Calculated properties

At the rVV10 level, Nb substituting for Hf in HfScTe4 (P2/m) (sublattice concentration 1/4) shows a density of states within about 0.4 eV of the Fermi level of 0.388 states/eV per atom.
At the r2SCAN level, the (010) facet of Cu4Y3Zn2 (C2/m) (t_film = 8.5 Å) shows a density of states within about 0.2 eV of the Fermi level of 0.643 states/eV per atom.
According to HSE06, a neutral La vacancy in La2Co2Si (R-3m) (35-atom cell, from the pure elements) (remark: doubtful: it includes the strain energy of another functional's geometry) has a defect formation energy of 2.39 eV.
According to r²SCAN+SOC, a neutral In vacancy in Ba9In4 (P-1) (26 atoms per supercell) has a density of states within about 0.4 eV of the Fermi level of 1.055 states/eV per atom.
At the HSE12 level, the (001) facet of In2O5Sn (Cmcm) (t_film = 10.5 Å) shows a theoretical smallest direct gap of 3.538 eV.
According to SevenNet-0 (machine-learned potential), the (110) facet of sodium metagallate (NaGaO2) (I-42d) (t_film = 5.5 Å) has a surface energy of 1.01 J/m2.
At the r2SCAN level, a (010) slab of Mo3V (≈9-Å-thick layer, film plane {110} in the underlying cubic frame, outermost V exchanged for Ta) shows a work function of 4.75 eV.
According to r2SCAN, neutral Zr on the Rh site in MoRhZr2 (Fm-3m) (32 atoms per supercell) (remark: doubtful) has a density of states within about 0.4 eV of the Fermi level of 0.659 states/eV per atom.
At the r2SCAN level, the (010) facet of AlAsGaSb (Cm) (t_film = 13.3 Å) shows a density of states within about 0.2 eV of the Fermi level of 0.313 states/eV per atom.
According to PBEsol, the (100) facet of TiVW (P4/nmm) (t_film = 10.8 Å) has a surface energy of 2.72 J/m2.
According to HSE06, the (100) facet of RhSnSr (P4/nmm) (t_film = 11.2 Å) has a work function of 3.12 eV.
At the HSEsol level, a two-dimensional crystal of S3Se2TeZr3 (Cm) (1-layer-thick film) shows a theoretical smallest direct gap of 0.736 eV.
According to HSE03, Co4FeHf (F-43m) has a density of states within about 0.4 eV of the Fermi level of 0.466 states/eV per atom, a spin polarisation near the Fermi level of -23.88 % and a largest spin moment on one atom of 3.310 μB.
At the PBE0 level, MoMnF5 (C2/c) shows a theoretical widest gap near the Fermi level of 4.233 eV, a theoretical gap between filled and empty levels of 4.233 eV and a largest spin moment on one atom of 4.637 μB.
At the GW (G₀W₀@r²SCAN) level, BaPdS2 (Cmcm) shows a theoretical band gap of 1.02 eV.
According to r2SCAN, the (100) facet of BaBi2In4 (P42/mnm) (t_film = 9.1 Å) (remark: doubtful) has a density of states within about 0.2 eV of the Fermi level of 0.314 states/eV per atom.